A neutral vacant Zr site (site 3 of 3) in C₄NZr₅ [Immm, orthorhombic] (30 atoms per supercell) was studied in optB86b-vdW, where its density of states within about 0.4 eV of the Fermi level equals 0.232 states/eV per atom.

Si replacing C (site 2 of 3) in ordered Hf₀.₂₅Ti₀.₇₅MoC₂ [P1̄, triclinic] (1 out of 24) was studied in HSE06 hybrid DFT (remark: doubtful: the cell isn't fully relaxed), where its density of states within about 0.4 eV of the Fermi level equals 0.196 states/eV per atom.

A neutral vacant Al site in Mg-Ga-Al compound MgGa₆Al [P4/mmm, tetragonal] (32 atoms per supercell) was studied in DFT-LDA, where its density of states within about 0.4 eV of the Fermi level equals 0.386 states/eV per atom.

CrFe4Ir [F-43m] was studied in DFT (PBEsol) (remark: doubtful), where its density of states within about 0.4 eV of the Fermi level equals 0.918 states/eV per atom, its spin polarisation near the Fermi level equals 7.75 % and its largest spin moment on one atom equals 2.003 μB.

Within DFT-LDA, Ir replacing Pt (next to 4 Pt and 8 W) in W-Pt compound WPt [Amm2, orthorhombic] (1 out of 18) is found to have a density of states within about 0.4 eV of the Fermi level of 0.612 states/eV per atom.

Within HSE06 hybrid DFT, Cd replacing Sn (site 1 of 8) in Au-Cu-Sn compound AuCuSn₂ [P3m1, trigonal] (1 out of 24) is found to have a density of states within about 0.4 eV of the Fermi level of 0.299 states/eV per atom.

the Ti-Cu-Al compound TiCuAl₂ [Cm, monoclinic] was studied in HSE06 hybrid DFT, where its density of states within about 0.4 eV of the Fermi level equals 0.496 states/eV per atom.

A neutral vacant Pd site (site 4 of 4) in Mg-Hf-Pd compound MgHf₂Pd₉ [P4/mmm, tetragonal] (24 atoms per supercell) was studied in DFT (PBEsol), where its density of states within about 0.4 eV of the Fermi level equals 0.479 states/eV per atom.